{"compound": "ZnSe", "system": "Si dopant on a Zn site, q = +2, defect density 1×10²⁰ cm⁻³, without phonon-carrier scattering", "method": "r2SCAN + T-matrix and Boltzmann transport", "remark": "this method missed its lab check on dopants that give free carriers; the defect's scattering is probably a little low", "lattice thermal conductivity at 300 K with a boundary scattering length of 20 nm [W/m-K]": 3.26, "lattice thermal conductivity at 300 K with a boundary scattering length of 100 nm [W/m-K]": 6.11, "lattice thermal conductivity at 300 K with a boundary scattering length of 1000 nm [W/m-K]": 10.3}
{"compound": "the aqueous cleavage of the In-As bond of In(OH)2(H2O)-AsH2 (a cluster model of InAs) by acid hydrolysis with H3O⁺", "system": "no further explicit waters, etchant at 1 mol/L, hydrolysis", "method": "PBE0-D3(BJ)/SMD//B3LYP-D4", "remark": "this method missed its lab check; includes the metal's uptake of water; the metal may hold too few waters; with so few waters the separated reactants lie too high, so the etchant seems too reactive", "free energy of the pre-reaction complex with respect to the isolated reactants at 25 °C [kJ/mol]": -98.8, "relative Gibbs energy of transition state 1 with respect to the separated reactants, 2 H transfers, at 25 °C [kJ/mol]": 8.2, "ΔG(separated reactants → intermediate) at 25 °C (bond intact, no new groups on the metal other than aqua ligands) [kJ/mol]": -44.4, "Gibbs energy at 25 °C of the second transition state, where the indium–arsenic bond breaks, referenced to infinitely separated reactants [kJ/mol]": -3.3, "Gibbs energy ΔG of the post-reactive complex relative to the reactants at infinite separation (25 °C) [kJ/mol]": -9.5}
{"compound": "beta-Ga2O3", "space_group": "C2/m", "system": "Ir on Ga's site, charge +2, spin 1, on the Ga site with 6 O at a mean 2.00 Å, about Cs symmetry", "method": "HSE06", "total spin population on the Ga atoms [electrons]": 0.02, "total spin population on the Ir atoms [electrons]": 1.20, "total spin population on the O atoms [electrons]": 0.78}
{"compound": "α-cristobalite SiO2(101) with 4.9 single silanols per nm²", "system": "reaction O-SiH(NMe2)2* + H2O → O-Si(NMe2)2(OH)* + H2 (co-reactant's ligand exchange; following O-H* + SiH(NMe2)3 → O-SiH(NMe2)2* + HNMe2; the grafted Si is bonded to one O of the surface), 1.63 nm² cell", "method": "transition-state theory on r2SCAN+rVV10", "remark": "this method missed its lab check on barriers; a higher saddle may lie on the way", "log10(k/s⁻¹) from the adsorbed state at 300 °C": -0.9, "log10(k/s⁻¹) from the adsorbed state at 400 °C": 0.9}
{"compound": "gaseous W(C2H4)(CO)5⁻", "system": "doublet, in loosely held pieces, anion of: pentacarbonyl(ethylene)tungsten", "method": "ωB97X-D3(BJ)", "Hirshfeld charge q(W) [e]": -0.02, "W Hirshfeld spin population": 0.28}
{"compound": "gas-phase transition structure for abstraction by F from AlH(CH3)2, forming AlH(CH2)(CH3) and HF", "system": "on the S = 1/2 spin surface", "method": "ωB97X-D3(BJ)", "imaginary frequency ν‡ (absolute value) [cm⁻¹]": 165, "Al–F distance for the extra bond between the two reactants [angstrom]": 2.03, "Mayer bond order of the additional Al–F bond between the two reactants": 0.38, "overall charge on the first reactant's atoms by Hirshfeld (stockholder) partitioning [e]": 0.11, "summed atomic spin populations Σρ_spin of the reactant 1 fragment": 0.94}
{"compound": "fluorinated rutile SnO2(110), with 9.3 F per nm²", "system": "reaction Sn* + 4 F* + 3 H(Me2amd)(g) → Sn vacancy + SnF(Me2amd)3(g) + 3 HF(g) (Me2amd = N,N'-dimethylacetamidinate) at a top Sn atom (originally bonded to 5 O and 1 F), 1.29 nm² cell", "method": "rev-vdW-DF2//r2SCAN+rVV10", "remark": "r2SCAN+rVV10 missed its lab check on which materials etch; sensitive to the slab's thickness", "net reaction energy per atom removed [eV]": 4.66}
{"compound": "a-InGaZnO (In:Ga:Zn = 2:3:1)", "system": "O atom (bonded to 2 In and 1 Ga at 1.87 to 2.14 Å), melt-quench model no. 3, without defects", "method": "r2SCAN", "remark": "such values missed their lab check; a learned potential made the glass", "¹⁷O NMR quadrupolar coupling parameter C_Q [MHz]": 3.79, "asymmetry parameter η of the electric field gradient tensor": 0.26}